NdPtAl3 (I4mm, no. 107), species: Mg, start: crystal by GGA-PBEsol -> first-step magnesium uptake by weight of starting material 11.6 %
Pt on InGaAs2(001) by r²SCAN -> areal energy density of the interface -0.402 J m-2
Li2ZrF6 (10-10) (P-31m)/AlN (10-10) (P6_3mc) interface by r2SCAN+rVV10 with HSE06 band edges -> valence band step from AlN to Li2ZrF6 -5.56 eV, conduction band step from AlN to Li2ZrF6 -2.22 eV
P63/mmc C(0001) on I4/mmm SnF4(001) by r2SCAN+rVV10 (remark: this method failed a lab check: work of separation) -> W_sep 0.296 J m-2
Im-3m Mo(110) on P2/c YTaO4(010) by r2SCAN+rVV10 -> shortest interatomic distance across the interface 2.10 Å, interfacial dipole 1.12 eV
film of Co2Si (100) (Pnma) on ZrO2 (001) (P4_2/nmc) by r2SCAN+rVV10 -> shortest interatomic distance across the interface 1.84 Å, interfacial dipole -0.406 eV
YHf8Ga3 (P4/mmm, no. 123) by r²SCAN -> modulus of rigidity (G) 54 GPa, Young's modulus 137 GPa
Fm-3m TiC(100) on F-43m ZnS(110) by r2SCAN+rVV10 with HSE06 band edges (remark: this method failed a lab check: a barrier's change between two metals on one substrate) -> n-type barrier height 1.92 eV, p-type barrier height 1.49 eV
Ta2N3F (C2/m, no. 12) by r²SCAN -> V/N 13.7 A^3/atom
La2O3 (0001) (P-3m1)/ZnS (0001)A (P6_3mc) [4H polytype] interface by r2SCAN+rVV10 with HSE06 band edges -> valence band step from ZnS to La2O3 -1.31 eV, conduction band step from ZnS to La2O3 0.525 eV
film of ZrSi2 (010) (Cmcm) on LiCl (100) (Fm-3m) by r2SCAN+rVV10 (remark: this method failed a lab check: work of separation) -> W_sep 1.14 J m-2
LiZnBe5BO8 (P-42m, no. 111), (111)-oriented surface by r²SCAN (remark: may be polar) -> surface energy per unit area 2.06 J m-2
film of GaSb (100) (F-43m) on SnO (001) (P4/nmm) by r2SCAN+rVV10 -> W_sep 0.253 J m-2, shortest interatomic distance across the interface 2.96 Å, interfacial dipole 0.447 eV
MgBr2 (0001) (P-3m1)/CdTe (110) (F-43m) interface by r2SCAN+rVV10 with HSE06 band edges -> valence band step from CdTe to MgBr2 -2.48 eV, conduction band step from CdTe to MgBr2 1.69 eV
BN (0001) (P6_3/mmc)/Ge (100) (Fd-3m) interface, lattice match 2 by r2SCAN+rVV10 with HSE06 band edges -> valence band step from Ge to BN -2.33 eV, conduction band step from Ge to BN 2.51 eV
V (110)/rutile-type TiO2 (100) by r2SCAN+rVV10 (remark: this method failed a lab check: a work of adhesion's change between two substrates) -> W_sep 2.93 J m-2, W_adh (upper limit 2 × metal surface energy) 2.93 J m-2, contact angle 89.9 degrees